## Ga3AlP2As2 (Amm2)
GW (G0W0@PBE) results
calculated VBM–CBM gap: 1.7 eV

## ordered Sn1.5GeSi0.5N4 (C2/m, #12), under uniaxial strain of -1% in the [001] direction
PET-OMat-S (machine-learned potential) results
volume per atom: 12 Å3/atom